Computed values

| Crystal | Space group | Method | Result |
|---|---|---|---|
| YPdSn | P-62m | r²SCAN | imaginary part of the dielectric constant due to interband transitions at 3 eV 14; imaginary part of the dielectric constant due to interband transitions at 5 eV 7.9 |
| LaRh2P2 | P4/nmm | r²SCAN | imaginary part of the dielectric constant due to interband transitions at 0.5 eV 51; imaginary part of the dielectric constant due to interband transitions at 0.75 eV 34; imaginary part of the dielectric constant due to interband transitions at 1 eV 22; imaginary part of the dielectric constant due to interband transitions at 1.25 eV 19; imaginary part of the dielectric constant due to interband transitions at 1.5 eV 22; imaginary part of the dielectric constant due to interband transitions at 2 eV 16 |
| BaRh2B2N | I4/mmm | r²SCAN | imaginary part of the dielectric constant due to interband transitions at 3 eV 15; imaginary part of the dielectric constant due to interband transitions at 5 eV 5.6 |
| Y3Pd2Zn | P4/mmm | r²SCAN | imaginary part of the dielectric constant due to interband transitions at 0.5 eV 67; imaginary part of the dielectric constant due to interband transitions at 0.75 eV 54; imaginary part of the dielectric constant due to interband transitions at 1 eV 24; imaginary part of the dielectric constant due to interband transitions at 1.25 eV 20; imaginary part of the dielectric constant due to interband transitions at 1.5 eV 14; imaginary part of the dielectric constant due to interband transitions at 2 eV 10 |